DFT results

* Si (silicon): WC G_Hill 61.60 GPa, E_Hill 151.7 GPa, elastic modulus C11 156.9 GPa, elastic modulus C12 62.60 GPa, elastic modulus C44 73.67 GPa [expt.: shear modulus = 66.5 GPa, Young's modulus = 160 GPa (298 K), C11 = 165.78 GPa (single crystal, 298 K), C12 = 64 GPa (cubic, single crystal, 298 K, adiabatic), C44 = 80 GPa (cubic)]
* TiMoCo4 [F-43m]: PET-OMat-S (machine-learned potential) G_Hill 107.0 GPa, E_Hill 271.6 GPa, elastic modulus C11 313.6 GPa, elastic modulus C12 137.4 GPa, elastic modulus C44 121.8 GPa, Poisson's ratio νH in the Hill approximation 0.269